Simulation summary

When Si(100)-(2×1):H (one H on each dimer atom) after adsorbing 5.1 HCl per nm² (1.18 nm² supercell) is calculated with HSE06//r2SCAN+rVV10 (remark: a rebuilt layer, which a real surface needn't reach; r2SCAN+rVV10 missed its lab check on level shifts), the highest occupied level of the slab (relative to vacuum) is -6.12 eV and the lowest unoccupied level of the slab (relative to vacuum) is -4.01 eV.
We ran r2SCAN+rVV10 on α-quartz SiO₂(0001), geminal silanol coverage 9.7 nm⁻², after F replacement of 6.3 nm⁻² OH (1.44 nm² supercell) and found that its highest occupied level of the slab (relative to vacuum) is -8.85 eV and its lowest unoccupied level of the slab (relative to vacuum) is -2.33 eV.